DFT results

cubic calcium fluoride, complex formed by H at an interstitial site and an O atom occupying a F lattice site (H_i–O_F), in the q = 0 charge state by r²SCAN (remark: such values missed their lab check, which had only other elements) -> initial-state F 1s binding-energy shift from the perfect crystal (one atom 4.6 Å from the defect's centre) 0.07 eV